First-principles data

Crystal  Symmetry  Functional  Result
NpHAt2  R3m  r2SCAN+rVV10  Vzz(H) -0.36 ×10²¹ V/m²; asymmetry parameter η of the H EFG tensor 0.05; modulus of the hydrogen nuclear quadrupole coupling e²Qq/h 0.025 MHz; highest NQR transition frequency for H 0.019 MHz
Rh2ZrLa  P4/mmm  r²SCAN  Vzz(La) -19.0 ×10²¹ V/m²; asymmetry parameter η of the La EFG tensor 0.00; modulus of the lanthanum nuclear quadrupole coupling e²Qq/h 94.9 MHz; highest NQR transition frequency for La 20.3 MHz; Vzz(Zr) 2.53 ×10²¹ V/m²; asymmetry parameter η of the Zr EFG tensor 0.00
CrMnYO6  P-31c  r2SCAN+U  Vzz(Y) -3.06 ×10²¹ V/m²; asymmetry parameter η of the Y EFG tensor 0.00; Vzz(Mn) 0.42 ×10²¹ V/m²; asymmetry parameter η of the Mn EFG tensor 0.00; modulus of the manganese nuclear quadrupole coupling e²Qq/h 3.36 MHz; highest NQR transition frequency for Mn 1.01 MHz
Zn4PtLa2Ge3  P-4m2  r²SCAN  Vzz(La) -5.98 ×10²¹ V/m²; asymmetry parameter η of the La EFG tensor 0.25; modulus of the lanthanum nuclear quadrupole coupling e²Qq/h 29.8 MHz; highest NQR transition frequency for La 6.34 MHz
MnPbLiO4  Imma  r2SCAN+U  Vzz(Li) 0.09 ×10²¹ V/m²; asymmetry parameter η of the Li EFG tensor 0.67; modulus of the lithium nuclear quadrupole coupling e²Qq/h 0.087 MHz; highest NQR transition frequency for Li 0.047 MHz; Vzz(Pb) -21.0 ×10²¹ V/m²; asymmetry parameter η of the Pb EFG tensor 0.96
CuYCaSe2S  Cmcm  r²SCAN  Vzz(S) 4.52 ×10²¹ V/m²; asymmetry parameter η of the S EFG tensor 0.75; modulus of the sulfur nuclear quadrupole coupling e²Qq/h 7.59 MHz; highest NQR transition frequency for S 4.13 MHz
CuMg2La  Cmcm  r²SCAN  Vzz(La) -6.64 ×10²¹ V/m²; asymmetry parameter η of the La EFG tensor 0.19; modulus of the lanthanum nuclear quadrupole coupling e²Qq/h 33.1 MHz; highest NQR transition frequency for La 7.06 MHz; Vzz(Mg) -0.56 ×10²¹ V/m²; asymmetry parameter η of the Mg EFG tensor 0.81
VCr2Mn  Immm  r²SCAN  Vzz(V) -1.96 ×10²¹ V/m²; asymmetry parameter η of the V EFG tensor 0.48; modulus of the vanadium nuclear quadrupole coupling e²Qq/h 2.47 MHz; highest NQR transition frequency for V 0.517 MHz; Vzz(Cr) 0.15 ×10²¹ V/m²; asymmetry parameter η of the Cr EFG tensor 0.18
RbNaMgO2  C2/c  r²SCAN  Vzz(Rb) 4.99 ×10²¹ V/m²; asymmetry parameter η of the Rb EFG tensor 0.43; modulus of the rubidium nuclear quadrupole coupling e²Qq/h 16.1 MHz; highest NQR transition frequency for Rb 8.30 MHz; Vzz(Na) 2.31 ×10²¹ V/m²; asymmetry parameter η of the Na EFG tensor 0.36
Li5AgCl6  C2/m  r²SCAN  Vzz(Ag) 1.07 ×10²¹ V/m²; asymmetry parameter η of the Ag EFG tensor 0.47
In3ZnPd6  P2_1/m  r²SCAN  Vzz(Zn) -1.55 ×10²¹ V/m²; asymmetry parameter η of the Zn EFG tensor 0.65; modulus of the zinc nuclear quadrupole coupling e²Qq/h 4.57 MHz; highest NQR transition frequency for Zn 1.28 MHz
Au6InGa  P4/mmm  r²SCAN  Vzz(Ga) -0.17 ×10²¹ V/m²; asymmetry parameter η of the Ga EFG tensor 0.00; modulus of the gallium nuclear quadrupole coupling e²Qq/h 0.702 MHz; highest NQR transition frequency for Ga 0.351 MHz